Calculations on wurtzite-type Al0.67Sc0.33N with gallium substituted on 8.33% of the cation sites ((0001) film at -2% biaxial strain, one quasi-random Al28Sc16Ga4N48 cell, single domain) with r²SCAN (remark: the same calculation in r2SCAN+rVV10 missed its lab check) yield an effective thin-film piezoelectric coefficient d33,f (substrate-clamped, along the surface normal) of 6.14 pm/V. Calculations on wurtzite AlN with Ca on 16.7% of the cation sites and Si on 16.7% of the cation sites ((0001) film at -1% biaxial strain, one quasi-random Al32Ca8Si8N48 cell, single domain) with r²SCAN (remark: the same calculation in r2SCAN+rVV10 missed its lab check; functionals disagree widely) yield an effective thin-film piezoelectric coefficient d33,f (substrate-clamped, along the surface normal) of 1.85 pm/V. With DFT-LDA, we obtain for wurtzite AlN with Mg on 8.33% of the cation sites and Si on 8.33% of the cation sites ((0001) film at +2% biaxial strain, one quasi-random Al40Mg4Si4N48 cell, single domain) (remark: the same calculation in r2SCAN+rVV10 missed its lab check) an effective thin-film piezoelectric coefficient d33,f (substrate-clamped, along the surface normal) of 7.22 pm/V. Calculations on wurtzite-type GaN with gadolinium substituted on 8.33% of the cation sites ((0001) film at +2% biaxial strain, one quasi-random Ga44Gd4N48 cell, single domain) with r²SCAN (remark: the same calculation in r2SCAN+rVV10 missed its lab check) yield an effective thin-film piezoelectric coefficient d33,f (substrate-clamped, along the surface normal) of 4.19 pm/V. With r²SCAN, we obtain for wurtzite AlN with Sc on 16.7% of the cation sites ((0001) film at 0% biaxial strain, one quasi-random Al40Sc8N48 cell, single domain) (remark: not checked against measurements) an effective thin-film piezoelectric coefficient d33,f (substrate-clamped, along the surface normal) of 6.72 pm/V. With DFT-LDA, we obtain for wz-AlN:Ca,Zr with 16.7% Ca and 16.7% Zr as percentages of all cation sites ((0001) film at -2% biaxial strain, one quasi-random Al32Ca8Zr8N48 cell, single domain) (remark: the same calculation in r2SCAN+rVV10 missed its lab check) an effective thin-film piezoelectric coefficient d33,f (substrate-clamped, along the surface normal) of 6.21 pm/V. With GGA-PBEsol, we obtain for wurtzite-type Al0.75Sc0.25N with yttrium substituted on 8.33% of the cation sites ((0001) film at -3% biaxial strain, one quasi-random Al32Sc12Y4N48 cell, single domain) (remark: the same calculation in r2SCAN+rVV10 missed its lab check) an effective thin-film piezoelectric coefficient d33,f (substrate-clamped, along the surface normal) of 6.49 pm/V. With DFT-LDA, we obtain for polar orthorhombic (Pca21) ZrO2 ((001) film at -2% biaxial strain, single domain, axis 1 the long one and 3 along the polarization as counted from fluorite) (remark: not checked against measurements) an effective thin-film piezoelectric coefficient d33,f (substrate-clamped, along the surface normal) of -2.91 pm/V. Calculations on wurtzite AlN with In on 8.33% of the cation sites ((0001) film at 0% biaxial strain, one quasi-random Al44In4N48 cell, single domain) with DFT-LDA (remark: the same calculation in r2SCAN+rVV10 missed its lab check) yield an effective thin-film piezoelectric coefficient d33,f (substrate-clamped, along the surface normal) of 4.27 pm/V. With r2SCAN+rVV10, we obtain for Ga-doped polar orthorhombic Hf0.5Zr0.5O2 (Pca2₁) with Ga on 12.5% of cation sites and charge-compensating vacancies on 3.12% of O sites ((001) film at -2% biaxial strain, one quasi-random Hf14Zr14Ga4O62 cell, single domain, axis 1 the long one and 3 along the polarization as counted from fluorite) (remark: not checked against measurements) an effective thin-film piezoelectric coefficient d33,f (substrate-clamped, along the surface normal) of -2.66 pm/V. Calculations on polar orthorhombic (Pca21) HfO2 with Gd on 6.25% of the cation sites and compensating vacancies on 1.56% of the O sites ((111) film at -1% biaxial strain, one quasi-random Hf30Gd2O63 cell, single domain, axis 1 the long one and 3 along the polarization as counted from fluorite) with GGA-PBEsol (remark: not checked against measurements) yield an effective thin-film piezoelectric coefficient d33,f (substrate-clamped, along the surface normal) of -2.52 pm/V. With r²SCAN, we obtain for In-doped polar orthorhombic ZrO2 (Pca2₁) with In on 6.25% of cation sites and charge-compensating vacancies on 1.56% of O sites ((111) film at +2% biaxial strain, one quasi-random Zr30In2O63 cell, single domain, axis 1 the long one and 3 along the polarization as counted from fluorite) (remark: not checked against measurements) an effective thin-film piezoelectric coefficient d33,f (substrate-clamped, along the surface normal) of 0.27 pm/V. Calculations on polar orthorhombic (Pca21) ZrO2 with Ga on 12.5% of the cation sites and compensating vacancies on 3.12% of the O sites ((111) film at +2% biaxial strain, one quasi-random Zr28Ga4O62 cell, single domain, axis 1 the long one and 3 along the polarization as counted from fluorite) with r2SCAN+rVV10 (remark: not checked against measurements; the polar phase is strongly distorted) yield an effective thin-film piezoelectric coefficient d33,f (substrate-clamped, along the surface normal) of 1.42 pm/V. Calculations on polar Pca2₁ ZrO2 with anion-site N at 3.12% and charge-compensating O vacancies at 1.56% of the O sites ((001) film at +2% biaxial strain, Zr32O61N2 cell, single domain, axis 1 the long one and 3 along the polarization as counted from fluorite) with r2SCAN+rVV10 (remark: not checked against measurements) yield an effective thin-film piezoelectric coefficient d33,f (substrate-clamped, along the surface normal) of -5.29 pm/V. Calculations on wurtzite AlN with In on 16.7% of the cation sites ((0001) film at +1% biaxial strain, one quasi-random Al40In8N48 cell, single domain) with DFT-LDA (remark: the same calculation in r2SCAN+rVV10 missed its lab check) yield an effective thin-film piezoelectric coefficient d33,f (substrate-clamped, along the surface normal) of 4.97 pm/V. With GGA-PBEsol, we obtain for Gd-doped polar orthorhombic ZrO2 (Pca2₁) with Gd on 6.25% of cation sites and charge-compensating vacancies on 1.56% of O sites ((001) film at -3% biaxial strain, one quasi-random Zr30Gd2O63 cell, single domain, axis 1 the long one and 3 along the polarization as counted from fluorite) (remark: not checked against measurements; functionals disagree widely) an effective thin-film piezoelectric coefficient d33,f (substrate-clamped, along the surface normal) of 0.74 pm/V. With DFT-LDA, we obtain for polar orthorhombic (Pca21) ZrO2 with Al on 12.5% of the cation sites, Ge on 6.25% of the cation sites and compensating vacancies on 3.12% of the O sites (stress-free, one quasi-random Zr26Al4Ge2O62 cell, single domain, axis 1 the long one and 3 along the polarization as counted from fluorite) (remark: not checked against measurements; the polar phase is strongly distorted) a film piezoelectric modulus d33,f under substrate clamping, along c of -7.80 pm/V. Calculations on Sn-substituted Pca2₁ Hf0.5Zr0.5O2, 6.25% of cation sites ((111) film at 0% biaxial strain, one quasi-random Hf15Zr15Sn2O64 cell, single domain, axis 1 the long one and 3 along the polarization as counted from fluorite) with r2SCAN+rVV10 (remark: not checked against measurements) yield an effective thin-film piezoelectric coefficient d33,f (substrate-clamped, along the surface normal) of -2.54 pm/V. With r²SCAN, we obtain for wurtzite-type Al0.75Sc0.25N with gallium substituted on 16.7% of the cation sites ((0001) film at -1% biaxial strain, one quasi-random Al28Sc12Ga8N48 cell, single domain) (remark: the same calculation in r2SCAN+rVV10 missed its lab check) an effective thin-film piezoelectric coefficient d33,f (substrate-clamped, along the surface normal) of 5.82 pm/V. With r2SCAN+rVV10, we obtain for wurtzite-type AlN with lanthanum substituted on 8.33% of the cation sites ((0001) film at -1% biaxial strain, one quasi-random Al44La4N48 cell, single domain) (remark: this method missed its lab check) an effective thin-film piezoelectric coefficient d33,f (substrate-clamped, along the surface normal) of 3.70 pm/V. With r²SCAN, we obtain for wz-AlN:Zn,Hf with 8.33% Zn and 8.33% Hf as percentages of all cation sites ((0001) film at +3% biaxial strain, one quasi-random Al40Zn4Hf4N48 cell, single domain) (remark: the same calculation in r2SCAN+rVV10 missed its lab check) an effective thin-film piezoelectric coefficient d33,f (substrate-clamped, along the surface normal) of 10.12 pm/V. With DFT-LDA, we obtain for wz-AlN:Mg,Hf with 16.7% Mg and 16.7% Hf as percentages of all cation sites ((0001) film at -3% biaxial strain, one quasi-random Al32Mg8Hf8N48 cell, single domain) (remark: the same calculation in r2SCAN+rVV10 missed its lab check) an effective thin-film piezoelectric coefficient d33,f (substrate-clamped, along the surface normal) of 5.57 pm/V. With DFT-LDA, we obtain for Sr-doped polar orthorhombic Hf0.5Zr0.5O2 (Pca2₁) with Sr on 3.12% of cation sites and charge-compensating vacancies on 1.56% of O sites ((111) film at -2% biaxial strain, one quasi-random Zr16Hf15SrO63 cell, single domain, axis 1 the long one and 3 along the polarization as counted from fluorite) (remark: not checked against measurements) an effective thin-film piezoelectric coefficient d33,f (substrate-clamped, along the surface normal) of -3.85 pm/V. With DFT-LDA, we obtain for Ca-doped polar orthorhombic Hf0.5Zr0.5O2 (Pca2₁) with Ca on 3.12% of cation sites and charge-compensating vacancies on 1.56% of O sites ((001) film at -2% biaxial strain, one quasi-random Zr16Hf15CaO63 cell, single domain, axis 1 the long one and 3 along the polarization as counted from fluorite) (remark: not checked against measurements; functionals disagree widely) an effective thin-film piezoelectric coefficient d33,f (substrate-clamped, along the surface normal) of -2.28 pm/V.